Computed values

Q: What does r2SCAN+SOC give for the (101) face of Ba₄SnP [P4/mmm] (13.7 Å thick film)?
A: The work function is 1.67 eV.

When Cu2O (Pn-3m) is measured, the ionisation energy is 5.15 eV (photoemission threshold).
Q: What does vdW-DF give for the (311) face of cuprite Cu₂O (6.4 Å thick film)?
A: The ionization energy is 4.78 eV.

Task: estimate the DFT-r2SCAN result for the (010) face of Pt₅In [Cmmm] (6.0 Å thick film).
Answer: work function 5.48 eV

Task: estimate the DFT-r2SCAN result for the (311) surface of Po [Pm-3m] (11.9 Å film).
Answer: density of states within about 0.2 eV of the Fermi level 0.475 states/eV per atom

Q: What does DFT (LDA) give for Pt₂AgSe₃ [P3̄m1] (remark: doubtful: it includes the strain energy of another functional's geometry)?
A: The formation energy is -0.26 eV per atom.

Task: estimate the SevenNet-l3i5 (machine-learned potential) result for PdCu₆ [P4/mmm].
Answer: volume 13.4 Å³ per atom

Q: What does DFT-r2SCAN give for the (100) face of NbMoO₄ [I4̄m2] (7.9 Å thick film)?
A: The mean distance to the nearest neighbour is 1.919 Å, the distance between the film's outermost nuclei is 7.128 Å and the shortest distance between two atoms is 1.833 Å.

Task: estimate the PBEsol+DMFT result for the (101) face of CoCu₈ [I4/mmm] (9.7 Å thick film).
Answer: largest lasting moment of a d shell in the paramagnet 1.443 μB, largest instantaneous moment of a d shell 1.728 μB and mass enhancement of the quasiparticles 2.706

Task: estimate the DFT-r2SCAN result for I replacing Te (ITe) (6-fold site) in a sheet of GdTe₃ (on 1 of 24 sublattice sites) (remark: doubtful).
Answer: spin polarisation near the Fermi level 2.08 %

Task: estimate the DFT-r2SCAN result for Bi replacing Se (BiSe) (site 3 of 7) in Cd₅Zn₂Se₇ [R3m] (on 1 of 21 sublattice sites).
Answer: net spin moment of the cell 1 μB and largest spin moment on one atom 0.249 μB

Q: What does rMS-RPBEl give for F substituting for O (next to 1 Ga and 2 Ta) in GaTaO4 [Cmmm] (1 in 16)?
A: The net spin moment of the cell is 1 μB and the largest spin moment on one atom is 0.325 μB.

Q: What does DFT (LDA) give for a thin (100)-oriented layer of Ag₄Al₃ (~11 Å thick ({211} of the parent cubic lattice), outermost Ag replaced by Hg) (remark: doubtful)?
A: The density of states within about 0.2 eV of the Fermi level is 0.285 states/eV per atom.

Task: estimate the HSEsol result for the (10-10) surface of In2GaP2As [P-3m1] (9.9 Å film).
Answer: work function 4.23 eV

Task: estimate the DFT-HSE06 result for the (010) face of Ti₅In [Amm2] (4.4 Å thick film).
Answer: theoretical band gap 0.00 eV

Q: What does r2SCAN+SOC give for the (101̄1) face of In₂Au₂Sn [P3̄m1] (10.1 Å thick film)?
A: The density of states within about 0.2 eV of the Fermi level is 0.403 states/eV per atom.

Q: What does BEEF-vdW give for the (101̄0) face of BaRhPt₂Ga₄ [R3̄m] (6.1 Å thick film)?
A: The work function is 3.97 eV.

Q: What does r2SCAN+rVV10 give for the (010) surface of NbFeGe [Pnma] (7.6 Å film)?
A: The surface energy is 2.05 J/m².

Q: What does EV93 give for a neutral vacancy on the O sublattice (v_{O}) (1-fold site) in ZnV₂O₆ [Amm2] (supercell of 36 atoms)?
A: The net spin moment of the cell is 2.003 μB and the largest spin moment on one atom is 1.158 μB.

Task: estimate the DFT (LDA) result for Hf₆InPb [P6̄m2] (remark: doubtful: the cell and its end members may not have kept one structure).
Answer: energy of mixing from Hf3In and Hf3Pb in the P63/mmc structure -3.832 meV/atom

Q: What does DFT-r2SCAN give for neutral interstitial Cu (Cuᵢ) in NbTeBr₃ [P2/c] (supercell of 40 atoms)?
A: The net spin moment of the cell is 1 μB and the largest spin moment on one atom is 0.670 μB.

Task: estimate the DFT (LDA) result for a freestanding sheet of InGa₃TeSe₃ [Cm] (2 layers thick) (remark: doubtful).
Answer: ionization energy 5.41 eV

Task: estimate the SCAN result for CsTlK₂S₂ [Pmn2₁].
Answer: formation energy -1.07 eV per atom

Q: What does PET-MAD-S 1.6 (machine-learned potential) give for the (112̄0) face of Hf₂CSb [R3̄m] (10.1 Å thick film)?
A: The surface energy is 2.01 J/m².

Task: estimate the DFT (LDA) result for Hf replacing Ta (HfTa) in wolframite-type ScTaO₄ (on 1 of 4 sublattice sites).
Answer: net spin moment of the cell 0.982 μB and largest spin moment on one atom 0.134 μB

Q: What does DFT-r2SCAN give for Cu₂HfS₂Se [P1̄]?
A: The lattice constant a is 3.781 Å, the lattice constant b is 6.792 Å and the lattice constant c is 9.551 Å.

Task: estimate the SevenNet-0 (machine-learned potential) result for FeCoNi₂ [P3̄m1].
Answer: volume 10.8 Å³ per atom

In experiments on undoped CuInS2 (tetragonal, I-42d), the band gap is 1.5 eV (direct).
Q: What does DFT-PBEsol give for Na replacing In (NaIn) in CuAu-ordered CuInS₂ (on 1 of 8 sublattice sites)?
A: The theoretical widest gap near the Fermi level is 0.246 eV and the theoretical gap between filled and empty levels is 0.000 eV.

Task: estimate the DFT-HSE06 result for a neutral vacancy on the La sublattice (VLa) (next to 2 N) in La₄NP₂Bi [Cmcm] (32 atoms per supercell, pure elements as reference) (remark: doubtful: it includes the strain energy of another functional's geometry).
Answer: formation energy 6.30 eV

Task: estimate the DFT-r2SCAN result for ScZr₉Al₂ [P4/mmm].
Answer: lattice constant a 4.435 Å and lattice constant c 13.32 Å

Task: estimate the TM result for Y2NbVSe8 [I-4].
Answer: hole mass (harmonic mean over directions) 0.834 m_e

Q: What does DFT-PBEsol give for Zn replacing Al (ZnAl) in Ti₂Al [I4/mmm] (on 1 of 9 sublattice sites)?
A: The density of states within about 0.4 eV of the Fermi level is 0.890 states/eV per atom.

Q: What does DFT-r2SCAN give for Co₃NiMn₄ [Im3̄m]?
A: The volume is 11.7 Å³ per atom.